Computed values

zirconium trisulfide (P21/m)
functional: DFT (r2SCAN)
ε∞: 6.61
lowest zone-center optical phonon frequency: 79 cm^-1
frequency of the highest optical mode at the Γ point (LO–TO splitting included): 541 cm^-1
average frequency of the IR-active modes: 245 cm^-1

TlLuSe2 (R-3m)
functional: DFT (r2SCAN)
ε∞: 7.56

vanadyl phosphate (Pnma)
functional: DFT (r2SCAN)
ε∞: 3.52
lowest zone-center optical phonon frequency: -20 cm^-1
frequency of the highest optical mode at the Γ point (LO–TO splitting included): 1205 cm^-1

NaSnAs (P63mc)
functional: DFT (r2SCAN)
ε∞: 10.18